| Crystal | Symmetry | Case | Functional | Remark | Result |
|---|---|---|---|---|---|
| amorphous In-Ga-Zn oxide (In:Ga:Zn = 2:3:1) | - | In atom (bonded to 5 O; to 4 O without the defect; 2.59 Å from the defect) at interstitial H (charge +1; as a hydroxyl; nearest metals Ga at 2.3 Å, Zn at 2.5 Å, In at 2.6 Å, Ga at 3.0 Å and In at 3.2 Å) | r2SCAN meta-GGA | such values missed their lab check, which had only other elements; a learned potential made the glass | quadrupole coupling C_Q of ¹¹⁵In -215 MHz; field-gradient asymmetry η 0.80 |
| amorphous indium gallium oxide with an atomic In:Ga ratio of 1:2 | - | O atom (neighbours Ga at 1.77 Å (which has 4 O), In at 2.13 Å (4 O), In at 2.14 Å (6 O); 2.95 Å from the defect) at an O vacancy (charge 0; the missing O was bonded to 3 Ga; nearest metals Ga at 1.5 Å, In at 2.2 Å, Ga at 2.8 Å, Ga at 2.9 Å and Ga at 3.4 Å), convolved with a 1 eV broadening function, energies calibrated on the observed peak of ZnO | LAK with a full core hole on r2SCAN geometries | such values missed their lab check; a learned potential made the glass | onset of the O K-edge absorption (where the cross-section reaches 0.25 Mb) 531.91 eV; centroid of the O K-edge absorption (over 528 to 548 eV) 538.70 eV; peak energy of the O K-edge absorption (1st of 2 peaks) 533.8 eV; peak energy of the O K-edge absorption (2nd of 2 peaks) 537.8 eV |
| the gas-phase ligand exchange MoCp2Cl2 + AlCl3 → MoCpCl3 + AlCpCl2 | - | - | ωB97M-V//ωB97X-D3(BJ) | not checked against measurements; one step's saddle wasn't found in DFT | transition-state enthalpy at 298 K (relative to the separated reactants, triplet path, step 1 of 2) 56.8 kJ/mol |
| argutite (germanium dioxide) | - | Cr_Ge, lowest-energy configuration for each charge state | r2SCAN meta-GGA | not checked against measurements | relaxation volume (charge 0) 0.4 Å³ |
| second activated complex formed as F⁻ breaks the Y–O bond of Y(OH)2(H2O)-OY(OH)2(H2O) (a cluster mimicking Y2O3) in aqueous solution | - | 3 further explicit waters, etchant at 1 mol/L, a path on which the metal first binds the new group; at this point: Y-O breaks and H transfer | ωB97M-V/SMD//B3LYP-D4 | - | Y-O Wiberg bond order (bond to the leaving group) 0.16; intrinsic atomic orbital charge on the central Y 1.43 e; intrinsic atomic orbital charge on the leaving O -0.76 e |
| Rh segregated at the Σ5 (310)[001] symmetric tilt grain boundary in bcc Mo | - | substitutional at the most open Mo site, one solute per 0.78 nm² | r2SCAN meta-GGA | this method missed its lab check | segregation energy from a substitutional site in bulk Mo (negative if bound) -0.78 eV |
| substitutional carbon on the oxygen site with additional hydrogen in the vicinity of the amorphous Al2O3/bixbyite In2O3(001) interface | - | distance from interface 1 into the amorphous Al2O3: 0.4 Å | HISS | one site in one model; a metastable level in HSE06; the passivant doesn't stay bonded at the defect; a nearby site is lower; a lower state of another sort isn't counted; includes a wider rearrangement of the stack; an unsure charge correction; its depth differs with its charge; the same calculation in HSE06 missed its lab check | transition level above valence band of bixbyite In2O3 (+7/+6) 2.47 eV |
| amorphous Ga2O3 | - | O atom (neighbours Ga at 1.85 Å (which has 4 O), Ga at 1.88 Å (4 O), Ga at 1.92 Å (5 O)), pristine, quenched model 8, 1 eV broadening, energies calibrated against the measured ZnO peak | r2SCAN with half a core hole | such values missed their lab check; a learned potential made the glass | onset of the O K-edge absorption (where the cross-section reaches 0.25 Mb) 533.22 eV; centroid of the O K-edge absorption (over 528 to 548 eV) 539.31 eV; peak energy of the O K-edge absorption (1st of 3 peaks) 536.3 eV; peak energy of the O K-edge absorption (2nd of 3 peaks) 538.1 eV; peak energy of the O K-edge absorption (3rd of 3 peaks) 546.6 eV |
| hydroxylated rutile SnO2(110), with 4.7 terminal OH and 4.7 bridging OH per nm² | - | reaction O-H* + O-SnBr3* → (O)2SnBr2* + HBr (later ligand exchange; following O-H* + SnBr4 → O-SnBr3* + HBr; the grafted Sn is bonded to one O and one OH of the surface), 1.29 nm² cell | transition-state theory on r2SCAN+rVV10 | this method missed its lab check on barriers; sensitive to the slab's thickness; the products lie above the transition state | log10 of the rate constant of crossing the barrier in s⁻¹ (100 °C) -0.6; log10 of the rate constant of crossing the barrier in s⁻¹ (200 °C) 2.4; log10 of the rate constant of crossing the barrier in s⁻¹ (300 °C) 4.4; log10 of the rate constant of crossing the barrier in s⁻¹ (400 °C) 5.8 |
| amorphous Ga-Zn oxide (Ga:Zn = 1:1) | - | O atom (bonded to 3 Ga and 1 Zn; to 2 Ga and 1 Zn without the defect; 3.28 Å from the defect) at an O vacancy (charge 0; the missing O was bonded to 2 Ga and 1 Zn; nearest metals Ga at 1.5 Å, Ga at 1.7 Å, Ga at 3.5 Å, Ga at 3.6 Å and Zn at 3.6 Å) | LAK on r2SCAN geometries | such values missed their lab check; a learned potential made the glass; includes a lasting rearrangement of the glass | quadrupole coupling C_Q of ¹⁷O -1.24 MHz |
| an O vacancy near the interface of GeO2 on Ge(001) | - | 2.1 Å into the amorphous GeO2 from interface 1, total charge 0, reaction: Ge-Ge + H2O → Ge-OH + H-Ge | RPBE + transition-state theory with a kT/h prefactor | one path at one site in one model; r2SCAN's zero-point terms may not suit the hybrids; not checked against measurements | log10 of the zero-point-corrected forward rate per second (at 125 °C) -5.2; log10 of the zero-point-corrected forward rate per second (at 400 °C) 2.4; log10 of the zero-point-corrected reverse rate per second (at 125 °C) 3.9; log10 of the zero-point-corrected reverse rate per second (at 400 °C) 7.8 |
| bixbyite indium oxide | - | Ir_In, charge +3, spin 3/2, on the In site with 6 O at a mean 2.18 Å, about S6 symmetry, nucleus: O with 1 Ir at 1.93 Å and 3 In at 2.27 to 2.38 Å, 1.93 Å from the atom with the most spin, mean of 6 alike | HSE06 hybrid DFT | - | net p spin on the atom (in its PAW sphere) 0.125 electrons |
| amorphous InGaZnO4 generated with a cooling rate of 3 K/ps | - | nearest metal to an H on metal at an O vacancy holding one H (charge +1) | r2SCAN ΔSCF | not checked against measurements; a learned potential made the glass; without the cell's charged background, about 0.2 eV higher per unit of positive charge; some sites include a lasting rearrangement of the glass | core-level Ga 2p binding-energy shift (relative to its element's mean in the defect-free film, mean over 10 sites where that is Ga) 0.22 eV; core-level Ga 2p binding-energy shift (relative to its element's mean in the defect-free film, lowest of 10 sites where that is Ga) -0.07 eV; core-level Ga 2p binding-energy shift (relative to its element's mean in the defect-free film, highest of 10 sites where that is Ga) 0.62 eV |
| amorphous indium zinc oxide with an atomic In:Zn ratio of 2:1 | - | O atom (bonded to 2 In and 2 Zn at 1.97 to 2.27 Å), quenched sample no. 3, free of defects | r2SCAN with semicore states | such values missed their lab check; a learned potential made the glass | quadrupole coupling C_Q of ¹⁷O 3.83 MHz |
| β-Si3N4 | P63/m | Ge on Si's site next to Mg on Si's site, charge -1, spin 1/2, about Cs symmetry, nucleus: Mg with 4 N at 1.92 to 2.00 Å, part of the defect, 2.0 Å from the atom with the most spin | PBEsol on HSE06 geometries | the isotropic part lacks core polarization | isotropic ²⁵Mg hyperfine coupling a 2.33 MHz; axial ²⁵Mg hyperfine coupling b (A∥ = a + 2b) -0.15 MHz |
| non-crystalline In–Ga–Zn oxide with [In]:[Ga]:[Zn] = 4:1:1 | - | O atom (bonded to 2 In and 1 Ga; 3.96 Å from the defect) at interstitial H (charge -1; as a hydroxyl; nearest metals Ga at 2.4 Å, In at 2.7 Å, In at 2.7 Å, In at 2.9 Å and In at 3.1 Å) | LAK on r2SCAN geometries | such values missed their lab check; a learned potential made the glass; metals trap two of the electrons, and in HSE06 such forms are almost never as stable as charge +1; includes a lasting rearrangement of the glass | quadrupole coupling C_Q of ¹⁷O 4.18 MHz |
| hexagonal HfB2 (hafnium diboride) | P6/mmm, hexagonal | vacancy-mediated migration of beryllium, Hf-site species + V_Hf pair, chemical-potential range cut off by elemental precipitation or spontaneous vacancies, stability against other compounds not imposed | PBEsol on r2SCAN geometries | the same calculation in r2SCAN missed its lab check; may not be converged with the cell's size; diffusion in real samples may be far faster | activation energy of diffusion with equilibrium vacancies (Hf-rich) 9.92 eV; activation energy of diffusion with equilibrium vacancies (B-rich) 6.68 eV |
| low quartz (silica) | - | S_O–Sn_Si, spin magnetic moments of 0 and 1 μB in charge states +2 and +1, respectively, metastable in charge state +2 | r2SCAN meta-GGA | it has rearranged away from the named sites; one charge is never the lowest (negative U); one charge would lose its carrier to a band; one vibration describes it poorly; such values missed their lab check | effective phonon energy (charge +2, along the +2/+1 configuration coordinate) 26 meV; Huang Rhys factor (charge +1, from the geometry of charge +2) 160; effective phonon energy (charge +1, along the +2/+1 configuration coordinate) 19 meV; emission width at 0 K (electron capture at charge +2) 0.51 eV |
| Cd-doped GaAlAs2 (P-4m2, 6.25% of Ga sites substituted, 6.8×10²⁰ cm⁻³) | - | periodically doped ordered alloy, neutral impurities, r2SCAN cell parameters from before doping, excluding SOC | TASK on r2SCAN geometries | not checked against measurements | Fermi level below the valence band edge (undoped host with as many holes in jellium) 0.192 eV |
| Rh(Me-amd)(CO)2* → Rh(CH3NC(CH3)NCH2)(CO)2* + H* over Rh(111) at 7.6 preadsorbed CO per nm² | - | 1.57 nm² cell, Me-amd: N,N'-dimethylacetamidinate | harmonic transition-state theory on optB88-vdW//rev-vdW-DF2 | the same calculation in rev-vdW-DF2 missed its lab check on clean surfaces' barriers; may be too fast, as any rise to the separated fragments isn't counted | log10 of the forward rate constant in s⁻¹ (200 °C) 12.4; log10 of the forward rate constant in s⁻¹ (300 °C) 12.9; log10 of the forward rate constant in s⁻¹ (400 °C) 13.1 |
| AlH(CH3)2* dissociation into Al(CH3)2* and H* on Al-terminated Al3Ta(110) with 8.6 preadsorbed Cl atoms per nm² | - | lateral cell area: 1.4 nm² | rev-vdW-DF2 | this method missed its lab check on clean surfaces' barriers; the layer has a lower arrangement that the search missed; the surface itself rearranges; counts from the reactant's rearranged layer; may include a further rebuilding of the surface; the barrier may be too low, as DFT didn't follow the whole path | energy of the transition state relative to the gas-phase reactant -1.10 eV |
| cubic ScAl intermetallic | Pm-3m, cubic | V_Al–Ar complex, Ar coordinated by 8 Sc and 1 Al, vacancy formation energy included, Ar referenced to Ar gas and removed Al to elemental Al | RPBE on rescaled r2SCAN geometries | not checked against measurements | solution energy (without zero-point energy) 5.64 eV; solution energy (with zero-point energy from r2SCAN) 5.67 eV |
| Zr(NEtMe)4 adsorbed on Si0.5Ge0.5(100), with OH on each dimer's Si and H on its Ge, on alternate sides of the row | - | coverage 0.41 per nm², reacted: ZrC12H33N4 (with H from the surface, on O) | ωB97M-V//r2SCAN+rVV10 | not checked against measurements; one random arrangement of the alloy; other products may be lower | reactive adsorption energy from the gas (negative if exothermic) -2.51 eV |
| Rh atom inserted into amorphous MgSiO3 | - | q = +1, midgap Fermi level, mean over the most stable site in each supercell | r2SCAN+rVV10 on r2SCAN geometries | not checked against measurements; a learned potential made the glass; the glass settled further in some cells | solution energy (against bulk Rh) 2.55 eV; solution energy (against a free Rh atom) -3.23 eV |
| SiH2Cl2* dissociation to SiHCl2* and H* on CH3CH(CH3)O-precovered (4.4 nm⁻²), Si-terminated C54-TiSi2(111) | - | lateral cell area: 1.36 nm² | optB88-vdW//rev-vdW-DF2 | the same calculation in rev-vdW-DF2 missed its lab check on clean surfaces' barriers; the layer has a lower arrangement that the search missed; the surface itself rearranges; counts from the reactant's rearranged layer; the top may be too high, as its layer is in a higher form than the reactant's; the search may have missed a lower arrangement of the layer; getting through the layer probably has a higher barrier | energy of the transition state relative to the gas-phase reactant 0.87 eV |
| m-hafnium oxide | - | La_Hf–Cu_i, charge -1, spin 1/2, about C1 symmetry, nucleus: Cu with 3 O at 1.94 to 2.23 Å and 4 Hf at 2.59 to 2.77 Å, part of the defect and with the most spin | DD-PBE0 on HSE06 geometries | transition-metal guests' couplings missed their lab check; this charge is never the stable one; much of the isotropic part may be the PAW potential's error; the orbital term is left out, and may be large | isotropic ⁶³Cu hyperfine coupling a 1846 MHz |
| non-crystalline In–Ga–Zn oxide with [In]:[Ga]:[Zn] = 1:4:1 | - | O atom (bonded to 1 In, 1 Ga and 1 Zn; 3.48 Å from the defect) at an O vacancy holding one H (charge -1; as H on metal; the missing O was bonded to 3 Ga; nearest metals Ga at 1.5 Å, Ga at 2.1 Å, Ga at 2.4 Å, Ga at 3.7 Å and Ga at 3.8 Å) | HSE06 on r2SCAN geometries | such values missed their lab check; a learned potential made the glass; metals trap two of the electrons, and in HSE06 such forms are almost never as stable as charge +1; the sign means little, as η is near 1 | quadrupole coupling C_Q of ¹⁷O -4.17 MHz |
| aqueous In(OH)2(H2O)-PH2 + HF reaction (In–P cleavage, InP cluster model) | - | 6 additional explicit water molecules, 1 M etchant, pathway in which the metal first binds the incoming group | B3LYP-D4/C-PCM | this method missed its lab check; the metal has fewer neighbors than in many solids, so may react far more easily than its film; the metal may hold too few waters; ωB97M-V's barriers on metals are below measured ones | Gibbs energy rise at 25 °C (between the two points that set ωB97M-V's barrier) 84.6 kJ/mol |
| 4H-silicon carbide | P6_3mc, hexagonal | N_i–N_i, lowest-energy configuration for each charge state | DD-r2SCAN | not checked against measurements | transition level above valence band (0/-2) 2.87 eV; pressure coefficient of the transition level's height above the valence band (0/-2) 3 meV/GPa; pressure coefficient of the transition level's depth below the conduction band (0/-2) 0 meV/GPa |
| amorphous gallium zinc oxide with an atomic Ga:Zn ratio of 2:1 | - | Ga atom (bonded to 4 O; 3.57 Å from the defect) at interstitial H (charge -1; as H on metal; nearest metals Ga at 1.6 Å, Ga at 2.5 Å, Ga at 2.9 Å, Ga at 3.0 Å and Ga at 3.2 Å) | HSE06 on r2SCAN geometries | such values missed their lab check; a learned potential made the glass; usually not the lowest form at this charge | quadrupole coupling C_Q of ⁷¹Ga -17.8 MHz |
| a-Sn-Zn-O with an Sn:Zn atomic ratio of 2:1 | - | - | r2SCAN meta-GGA | a learned potential made the glass | mean Sn-O bond length 2.084 Å; mean Zn-O bond length 2.039 Å |
| hydroxylated m-ZrO2(001) with 7.5 bridging OH/nm² | - | band of the Zr-O stretch of O bonded to Mo and Zr (one mode per cell) at the reacting site after the step O-H* + MoO2Cl2 → O-MoO2Cl* + HCl, A_cell = 1.1 nm² | rev-vdW-DF2 | the product may have lower forms | mean length of the stretching bonds 2.328 Å |